First-principles data

The reaction HfCp2Me2 → C12H15Hf* + H* (by C-H scission; HfCp2Me2 = bis(cyclopentadienyl)dimethylhafnium) on bare Cu(111) (0.88 nm² cell, gas at 10 Pa) was studied in transition-state theory on r2SCAN+rVV10 (remark: this method missed its lab check on sticking probabilities), where its Arrhenius activation energy of the reaction from the adsorbed state (250 °C) equals 1.02 eV, its log10 of the prefactor of the reaction from the adsorbed state in s⁻¹ (250 °C) equals 12.9, its log10 of the rate constant of the reaction from the adsorbed state in s⁻¹ (250 °C) equals 3.1, its log10 of the reverse rate constant in s⁻¹ (250 °C) equals 3.2 and its log10 of the reaction probability per collision (250 °C) equals -6.0.

Within transition-state theory on rev-vdW-DF2//r2SCAN+rVV10, the reaction RuO4 → RuO3* + O* on Ru(10-10) (clean surface) (0.92 nm² cell, gas at 10 Pa) (remark: this method missed its lab check on sticking probabilities; a bond of the adsorbed molecule is much longer than in the gas; a higher saddle may lie on the way; its electronic state is in doubt; other bonds change too; r2SCAN+rVV10's magnetism here may be an artefact) is found to have a Arrhenius activation energy of the reaction from the adsorbed state (250 °C) of 0.54 eV, a log10 of the rate constant of the reaction from the adsorbed state in s⁻¹ (250 °C) of 7.9 and a log10 of the forward rate per site in s⁻¹, ignoring the reverse reaction (250 °C) of 4.3.

The reaction O-H* + Al(iBu)3 → O-Al(iBu)2* + isobutane (Al(iBu)3 = triisobutylaluminium) at a full inhibitor layer of (dimethylamino)trimethylsilane (bound by SiMe3(NMe2) + H* → SiC3H9* + C2H7N; 2.8 per nm²) on amorphous SiO2 with 4.1 OH/nm² (1.45 nm² cell, gas at 10 Pa) was studied in transition-state theory on HSE06-D3(BJ)//r2SCAN+rVV10 (remark: not checked against measurements; one patch of a glass that a learned potential made; the slab has a lower form; with estimated vibrations), where its Arrhenius activation energy of the reaction from the adsorbed state (250 °C) equals 1.78 eV, its log10 of the rate constant of the reaction from the adsorbed state in s⁻¹ (250 °C) equals -5.5, its log10 of the reverse rate constant in s⁻¹ (250 °C) equals -15.5, its Arrhenius activation energy of desorption of the gaseous product (250 °C) equals 0.34 eV, its log10 of the rate constant of desorption of the gaseous product in s⁻¹ (250 °C) equals 12.0 and its log10 of the reaction probability per collision (250 °C) equals -18.2.

The reaction Ru(tmm)(CO)3 → Ru(tmm)(CO)2* + CO* (Ru(tmm)(CO)3 = tricarbonyl(trimethylenemethane)ruthenium) at a full inhibitor layer of butanethiol (bound by BuSH → C4H9S* + H*; 4.4 per nm²), less one molecule per cell, on clean NiSi(010) facet (space group No. 62 in the Pnma setting, shortest lattice vector b) (1.13 nm² cell, gas at 10 Pa) was studied in transition-state theory on r2SCAN+rVV10 (remark: not checked against measurements; the reference layer relaxed to a lower form; the slab has a lower form; with estimated vibrations), where its Arrhenius activation energy of the reaction from the adsorbed state (250 °C) equals 2.14 eV, its log10 of the prefactor of the reaction from the adsorbed state in s⁻¹ (250 °C) equals 10.9, its log10 of the rate constant of the reaction from the adsorbed state in s⁻¹ (250 °C) equals -9.6, its log10 of the reverse rate constant in s⁻¹ (250 °C) equals -1.4 and its log10 of the forward rate per site in s⁻¹, ignoring the reverse reaction (250 °C) equals -21.0.

The reaction O-[C3H9Si]* + MoO2Cl2 → O-MoOCl2(O[C3H9Si])* at a full inhibitor layer of (dimethylamino)trimethylsilane (bound by SiMe3(NMe2) + H* → SiC3H9* + C2H7N; 3.1 per nm²), less one molecule per cell, on OH-covered m-HfO2(-111) (terminal hydroxyls: 2.3 nm⁻², bridging hydroxyls: 2.3 nm⁻²) (1.31 nm² cell, gas at 10 Pa) was studied in transition-state theory on r2SCAN+rVV10 (remark: not checked against measurements; a higher saddle may lie on the way; the reference layer relaxed to a lower form; with estimated vibrations), where its Arrhenius activation energy of the reaction from the adsorbed state (400 °C) equals 0.88 eV, its log10 of the prefactor of the reaction from the adsorbed state in s⁻¹ (400 °C) equals 13.2, its log10 of the rate constant of the reaction from the adsorbed state in s⁻¹ (400 °C) equals 6.6, its log10 of the reverse rate constant in s⁻¹ (400 °C) equals 6.6 and its log10 of the forward rate per site in s⁻¹, ignoring the reverse reaction (400 °C) equals 4.2.

The reaction MoF6 → MoF5* + F* at a full inhibitor layer of butanethiol (bound by BuSH → C4H9S* + ½ H2; 6.1 per nm²) on W(110) (clean surface) (1.48 nm² cell, gas at 10 Pa) was studied in transition-state theory on rev-vdW-DF2//r2SCAN+rVV10 (remark: not checked against measurements; each molecule is taken to wait as the bound ion; from a constrained structure, not a true saddle; other bonds change too; the adsorbed precursor is ionized, so this holds only at about one per cell; the inhibitors move aside, over an unknown barrier; the top may be a constrained point on the way into the layer; with estimated vibrations), where its Arrhenius activation energy of the reaction from the adsorbed state (400 °C) equals 2.34 eV and its log10 of the rate constant of the reaction from the adsorbed state in s⁻¹ (400 °C) equals -5.4.

The reaction O-H* + Hf(MeCp)2Me(OMe) → O-Hf(MeCp)2(OMe)* + CH4 (Hf(MeCp)2Me(OMe) = methoxo(methyl)bis(methylcyclopentadienyl)hafnium) on TiN(111) with a full monolayer of O at the next-layer N lattice sites and 1/3 ML H bonded to O (1.62 nm² cell, gas at 10 Pa) was studied in transition-state theory on optB88-vdW//r2SCAN+rVV10 (remark: r2SCAN+rVV10 missed its lab check on sticking probabilities; a lower path may exist), where its Arrhenius activation energy of the reaction from the adsorbed state (250 °C) equals 0.90 eV, its log10 of the rate constant of the reaction from the adsorbed state in s⁻¹ (250 °C) equals 3.7, its log10 of the reverse rate constant in s⁻¹ (250 °C) equals -5.1 and its log10 of the reaction probability per collision (250 °C) equals -3.7.

Within transition-state theory on r2SCAN+rVV10, the reaction [C5H7O2]* + Mo(C6H6)2 → [C5H7O2]Mo(C6H6)* + C6H6 at a full inhibitor layer of acetylacetone (enol) (bound by Hacac + NH2* → C5H7O2* + NH3; 3.4 per nm²), less one molecule per cell, on a-Si3N4 with an areal density of 4.3 per nm² for NH2 and 4.3 per nm² for NH (1.16 nm² cell, gas at 10 Pa) (remark: not checked against measurements; from a constrained structure, not a true saddle; its edge-sharing tetrahedra may be unusually reactive; one patch of a glass that a learned potential made; the slab has a lower form; with estimated vibrations) is found to have a Arrhenius activation energy of the reaction from the adsorbed state (250 °C) of 1.26 eV, a log10 of the prefactor of the reaction from the adsorbed state in s⁻¹ (250 °C) of 12.2 and a log10 of the rate constant of the reaction from the adsorbed state in s⁻¹ (250 °C) of 0.1.

Within transition-state theory on ωB97M-V//r2SCAN+rVV10, the reaction C4H11O3Si* + H2 → Si(nBu)(OH)3 + H* at a full inhibitor layer of butyltrihydroxysilane (bound by Si(nBu)(OH)3 + OH* → SiC4H11O3* + H2O; 3.6 per nm²) on amorphous Al2O3 with 7.2 OH per nm² (1.11 nm² cell, gas at 10 Pa) (remark: r2SCAN+rVV10 missed its lab check on layers' densities and losses; one patch of a glass that a learned potential made; the slab has a lower form) is found to have a Arrhenius activation energy of the reaction from the adsorbed state (250 °C) of 2.35 eV, a log10 of the rate constant of the reaction from the adsorbed state in s⁻¹ (250 °C) of -13.8, a log10 of the reverse rate constant in s⁻¹ (250 °C) of 7.1, a Arrhenius activation energy of desorption of the gaseous product (250 °C) of 1.10 eV, a log10 of the rate constant of desorption of the gaseous product in s⁻¹ (250 °C) of 9.9 and a log10 of the reaction probability per collision (250 °C) of -26.4.

Within transition-state theory on r2SCAN+rVV10, the reaction Ru(tmm)(CO)3 → Ru(tmm)(CO)2* + CO* (Ru(tmm)(CO)3 = tricarbonyl(trimethylenemethane)ruthenium) at a full inhibitor layer of pyridine (bound by pyridine → C5H4N* + ½ H2; 4.2 per nm²), less one molecule per cell, on bare Pt(111) (1.67 nm² cell, gas at 10 Pa) (remark: not checked against measurements; from a constrained structure, not a true saddle; the inhibitors move aside, over an unknown barrier; the top may be a constrained point on the way into the layer; with estimated vibrations) is found to have a Arrhenius activation energy of the reaction from the adsorbed state (250 °C) of 0.38 eV, a log10 of the prefactor of the reaction from the adsorbed state in s⁻¹ (250 °C) of 12.1, a log10 of the rate constant of the reaction from the adsorbed state in s⁻¹ (250 °C) of 8.4, a log10 of the reverse rate constant in s⁻¹ (250 °C) of -0.1 and a log10 of the forward rate per site in s⁻¹, ignoring the reverse reaction (250 °C) of -0.2.

The reaction HfCl4 → HfCl3* + Cl* on bare RuO2(110) surface (1.18 nm² cell, gas at 10 Pa) was studied in transition-state theory on r2SCAN+rVV10 (remark: this method missed its lab check on sticking probabilities; r2SCAN+rVV10's magnetism here may be an artefact), where its Arrhenius activation energy of the reaction from the adsorbed state (250 °C) equals 0.14 eV, its log10 of the prefactor of the reaction from the adsorbed state in s⁻¹ (250 °C) equals 12.6, its log10 of the rate constant of the reaction from the adsorbed state in s⁻¹ (250 °C) equals 11.3, its log10 of the reverse rate constant in s⁻¹ (250 °C) equals 1.5 and its log10 of the reaction probability per collision (250 °C) equals 0.0.

The reaction Mo(CO)6 → Mo(CO)5* + CO* at a full inhibitor layer of butyltrihydroxysilane (bound by Si(nBu)(OH)3 → SiC4H11O3* + ½ H2; 5.2 per nm²), less one molecule per cell, on Mo(110) (clean surface) (1.54 nm² cell, gas at 10 Pa) was studied in transition-state theory on rev-vdW-DF2//r2SCAN+rVV10 (remark: not checked against measurements; from a constrained structure, not a true saddle; the reference layer relaxed to a lower form; with estimated vibrations), where its Arrhenius activation energy of the reaction from the adsorbed state (250 °C) equals 4.44 eV, its log10 of the rate constant of the reaction from the adsorbed state in s⁻¹ (250 °C) equals -33.9 and its log10 of the reaction probability per collision (250 °C) equals -47.7.